DFT results

At the r2SCAN meta-GGA level, a C interstitial defect (Cᵢ) in diamond-cubic germanium (at the measured lattice, charge 0) (remark: such values missed their lab check; the ground state's spin is unsure; one k-point can split like atoms by about 0.3 eV) shows an initial-state Ge 2p core-level binding energy shift relative to the pristine crystal for an atom 1.8 Å from the defect center of -0.05 eV, an initial-state chemical shift of the Ge 2p binding energy with respect to the defect-free host, averaged over 2 atoms located 1.9 Å from the center of the defect of -0.19 eV, an initial-state chemical shift of the Ge 2p binding energy with respect to the defect-free host, averaged over 2 atoms located 3.2 Å from the center of the defect of -0.19 eV, an initial-state Ge 2p core-level binding energy shift relative to the pristine crystal for an atom 3.4 Å from the defect center of -0.12 eV, a mean Ge 2p BE shift vs. defect-free bulk in the initial-state approximation (2 atoms 3.6 Å from the defect centre, lower-valued of 2 groups at this distance) of -0.17 eV and an initial-state Ge 2p core-level binding energy shift relative to the pristine crystal for an atom 3.6 Å from the defect center (higher value of 2 inequivalent site types at that distance) of -0.07 eV.

According to r2SCAN meta-GGA, Se incorporated on the Si sublattice (SeSi) in zinc-blende Si₀.₅Ge₀.₅ (an ordered alloy, charge +2) (remark: such values missed their lab check; one k-point can split like atoms by about 0.3 eV) has an initial-state chemical shift of the Ge 2p binding energy with respect to the defect-free host, averaged over 4 atoms located 2.6 Å from the center of the defect of 1.35 eV.